{"compound": "Mn₃Te₈V", "system": "nanosheet", "method": "HISS", "remark": "doubtful: the moment doesn't fit the electron count, so bands are partly filled on this k-mesh", "maximum spin magnetic moment on a single atom [Bohr magnetons]": 4.110}
{"compound": "O₂₄Sc₁₅Sn", "space_group": "C2", "method": "LDA", "maximum spin magnetic moment on a single atom [Bohr magnetons]": 0.578}
{"compound": "GdVO3", "space_group": "Pnma", "system": "(100) surface, 11.2 Å film", "method": "HSE06", "remark": "not the ground state", "maximum spin magnetic moment on a single atom [Bohr magnetons]": 6.945}
{"compound": "Cd₂MnO₆Sb", "space_group": "C2/m", "method": "r2SCAN", "remark": "not the ground state", "maximum spin magnetic moment on a single atom [Bohr magnetons]": 3.463}
{"compound": "GaAl3PAs3", "space_group": "P3m1", "system": "neutral Ga vacancy, 32-atom cell", "method": "PBEsol", "maximum spin magnetic moment on a single atom [Bohr magnetons]": 0.218}
{"compound": "Er₂O₇Zr₂", "space_group": "C2/m", "method": "DD-RSH-CAM", "maximum spin magnetic moment on a single atom [Bohr magnetons]": 2.951}
{"compound": "VAlF5", "space_group": "Immm", "system": "(001) surface, 3.8 Å film", "method": "HSEsol", "maximum spin magnetic moment on a single atom [Bohr magnetons]": 2.513}
{"compound": "As₂CsS₇V", "space_group": "C2", "method": "r2SCAN", "maximum spin magnetic moment on a single atom [Bohr magnetons]": 1.815}
{"compound": "As₁₈BiIn₁₇", "space_group": "R3m", "method": "r2SCAN", "remark": "doubtful", "maximum spin magnetic moment on a single atom [Bohr magnetons]": 0.024}
{"compound": "6H-SiC", "space_group": "P63mc", "system": "Cu substituting for Si (site 1 of 3), 1 in 24", "method": "PBEsol", "maximum spin magnetic moment on a single atom [Bohr magnetons]": 0.190}
{"compound": "Cl₅O₂U₂", "space_group": "Cmmm", "method": "HSE06+SOC", "maximum spin magnetic moment on a single atom [Bohr magnetons]": 1.311, "magnitude of the largest atomic orbital magnetic moment [Bohr magnetons]": 3.231}
{"compound": "BaF₆Mo", "system": "slab model of the (112̄0) surface, around 11 Å in thickness, indices relative to the ordered structure's axes, outermost F exchanged for Br", "method": "mBEEF", "maximum spin magnetic moment on a single atom [Bohr magnetons]": 1.960}
{"compound": "O₆Ti₂W", "space_group": "P3̄1m", "system": "(101̄0) face, 12.9 Å slab", "method": "HSEsol", "maximum spin magnetic moment on a single atom [Bohr magnetons]": 0.690}
{"compound": "Mo₂Te₈VW", "space_group": "P6̄m2", "method": "r2SCAN", "maximum spin magnetic moment on a single atom [Bohr magnetons]": 1.239}
{"compound": "FeO₄Se", "space_group": "Pmn2₁", "method": "PBEsol", "remark": "not the ground state", "maximum spin magnetic moment on a single atom [Bohr magnetons]": 3.468}
{"compound": "Ba2ZrTiN4", "space_group": "P4mm", "system": "C substituting for N (next to 1 Zr), 1 in 16", "method": "PBEsol+SOC", "maximum spin magnetic moment on a single atom [Bohr magnetons]": 0.289, "magnitude of the largest atomic orbital magnetic moment [Bohr magnetons]": 0.036}